First-principles data

| Compound | Symmetry | System | Theory | Remark | Result |
|---|---|---|---|---|---|
| δ-WN | - | (112̄0) slab, d_slab = 7.2 Å | PW91 | - | density of states within about 0.2 eV of the Fermi level 0.642 states/eV per atom |
| PdNi | - | film with its surfaces parallel to the (110) planes, film thickness ~9 Å, {100}-oriented with respect to the parent cubic axes, Ru in place of the outermost Pd | DFT-PBEsol | - | work function 5.0 eV |
| TaSn3Se8 | P2/m | - | DFT-PBEsol | - | density of states within about 0.4 eV of the Fermi level 0.247 states/eV per atom |
| NaMoO₂ | R3̄m | (112̄0) slab, d_slab = 4.2 Å | DFT (r2SCAN) | - | work function 2.2 eV |
| IrCoSi₄ | R3̄m | (112̄0) slab, d_slab = 7.8 Å | DFT-PBE | - | work function 4.9 eV |
| ordered W₀.₅Mo₀.₅Se₁.₅Te₀.₅ | P3m1 | neutral point defect Se_W (next to 6 Se), 36 atoms per supercell | PBE+D3(BJ) | - | mean outward shift of the defect site's first shell of neighbours 0.131 Å; largest shift of a host atom 0.199 Å |
| vulcanite CuTe | - | isolated sheet, 1-layer-thick film | DFT (r2SCAN) | - | work function 4.7 eV |
| LaRhGe3 | I4mm | (100) surface, 4.4 Å film | DFT-PBEsol | - | work function 4.3 eV |
| ordered AlTe₀.₅Se₀.₅ | R3m | isolated sheet, 3L | PBE+D3(BJ) | doubtful | ionization potential 5.3 eV |
| AgPd₂AuSn₂ | P3̄m1 | (101̄0) slab, d_slab = 8.0 Å | DFT-PBEsol | - | mean distance to the nearest neighbour 2.685 Å; distance between the film's outermost nuclei 6.229 Å; shortest distance between two atoms 2.596 Å |
| Cs₂PtClF₅ | I4mm | - | r2SCAN+SOC | - | mean electron effective mass 1.85 electron masses |
| corundum-type In₂S₃ | - | neutral point defect v_S, indium-rich, 30 atoms/cell | PET-MAD-S 1.6 (machine-learned potential) | - | formation energy 1.2 eV |